First-principles data

Crystal & Symmetry & Functional & Overall share of the conduction edge's spins on one axis in HSE06 [%] & Valley splitting of the valence edge in HSE06 [meV] & Excess of the least direct gap over the band gap with spin-orbit coupling in HSE06 [eV] \\
\hline
trigonal B$_3$InN$_3$Sb$_2$ScTe$_6$ & P3, #143 & HSE06 with spin-orbit coupling & 50 & 84 & 0.07 \\